Computed values

Within LAK on r2SCAN geometries, an In atom (bonded to 5 O; to 6 O without the defect; 2.72 Å from the defect) at an O vacancy holding one H (charge +1; as H on metal; the missing O was bonded to 2 In and 1 Ga; nearest metals Ga at 1.8 Å, In at 2.3 Å, In at 2.7 Å, Zn at 3.2 Å and In at 3.5 Å) in amorphous InGaZnO4 of low density (4.75 g/cm³) (remark: such values missed their lab check, which had only other elements; a learned potential made the glass) is found to have a ¹¹⁵In quadrupolar coupling constant C_Q of 307 MHz.
Within HSE06 on r2SCAN geometries, an In atom (bonded to 6 O at 2.09 to 2.58 Å) in amorphous 2:1:1 indium-gallium-zinc oxide (melt-quench model no. 7, without defects) (remark: such values missed their lab check, which had only other elements; a learned potential made the glass) is found to have a ¹¹⁵In quadrupolar coupling constant C_Q of 149 MHz.